DFT results

Compound & Space group & Functional & Result \\
\hline
Au2RhIn & I-4m2 & DFT-r2SCAN & mean Bader basin volume (Au) 18.4 Å³; mean Bader basin volume (Rh) 16.8 Å³; mean Bader basin volume (In) 14.5 Å³ \\
SrRh2GeAs & I4mm, No. 107 & DFT-r2SCAN & mean Bader basin volume (Sr) 18.0 Å³; mean Bader basin volume (Rh) 19.1 Å³; mean Bader basin volume (Ge) 18.7 Å³; mean Bader basin volume (As) 21.0 Å³ \\
Sr3TeS2 & P-3m1, No. 164 & r2SCAN+rVV10 & mean Bader basin volume (Sr) 19.5 Å³; mean Bader basin volume (Te) 48.4 Å³; mean Bader basin volume (S) 37.3 Å³ \\
Zr7Rh2Pt2 & Imm2 & DFT-r2SCAN & mean Bader basin volume (Zr) 16.5 Å³; mean Bader basin volume (Rh) 27.1 Å³; mean Bader basin volume (Pt) 28.4 Å³ \\
PaICl6 & P-1, No. 2 & r2SCAN+rVV10 & mean Bader basin volume (Pa) 17.9 Å³; mean Bader basin volume (I) 41.9 Å³; mean Bader basin volume (Cl) 31.8 Å³ \\
Cs4KMg3F12 & Im-3m, No. 229 & DFT-r2SCAN & mean Bader basin volume (Cs) 30.3 Å³; mean Bader basin volume (K) 16.4 Å³; mean Bader basin volume (Mg) 4.9 Å³; mean Bader basin volume (F) 15.0 Å³ \\
SrRhAg & Imma & DFT-r2SCAN & mean Bader basin volume (Sr) 18.1 Å³; mean Bader basin volume (Rh) 23.2 Å³; mean Bader basin volume (Ag) 21.2 Å³ \\
Mg8PdIn2 & I4/mmm, No. 139 & DFT-r2SCAN & mean Bader basin volume (Mg) 8.8 Å³; mean Bader basin volume (Pd) 56.5 Å³; mean Bader basin volume (In) 54.9 Å³ \\
Lu2GeI2 & R-3m, No. 166 & r2SCAN+rVV10 & mean Bader basin volume (Lu) 15.7 Å³; mean Bader basin volume (Ge) 32.8 Å³; mean Bader basin volume (I) 44.5 Å³ \\
HfZrPd4Ga2 & P-6m2 & DFT-r2SCAN & mean Bader basin volume (Hf) 14.0 Å³; mean Bader basin volume (Zr) 14.1 Å³; mean Bader basin volume (Pd) 19.5 Å³; mean Bader basin volume (Ga) 14.6 Å³ \\
NiRh3As2 & Ibam, No. 72 & DFT-r2SCAN & mean Bader basin volume (Ni) 10.3 Å³; mean Bader basin volume (Rh) 15.3 Å³; mean Bader basin volume (As) 13.8 Å³ \\
Ca2LaCu2Zn2Si4 & Immm, No. 71 & DFT-r2SCAN & mean Bader basin volume (Ca) 13.9 Å³; mean Bader basin volume (La) 21.6 Å³; mean Bader basin volume (Cu) 19.3 Å³; mean Bader basin volume (Zn) 16.1 Å³; mean Bader basin volume (Si) 23.0 Å³ \\
NdIrSi & P2_13, No. 198 & DFT-r2SCAN & mean Bader basin volume (Nd) 20.1 Å³; mean Bader basin volume (Ir) 29.6 Å³; mean Bader basin volume (Si) 13.8 Å³ \\
RbLi4Ag3Cl12 & Im-3, No. 204 & DFT-r2SCAN & mean Bader basin volume (Rb) 25.4 Å³; mean Bader basin volume (Li) 3.7 Å³; mean Bader basin volume (Ag) 18.2 Å³; mean Bader basin volume (Cl) 28.2 Å³ \\
Rh3PtSn2 & Pmc2_1, No. 26 & DFT-r2SCAN & mean Bader basin volume (Rh) 16.4 Å³; mean Bader basin volume (Pt) 18.2 Å³; mean Bader basin volume (Sn) 14.4 Å³ \\
HfPt2Zn & Pmmn, No. 59 & DFT-r2SCAN & mean Bader basin volume (Hf) 12.0 Å³; mean Bader basin volume (Pt) 20.1 Å³; mean Bader basin volume (Zn) 11.7 Å³ \\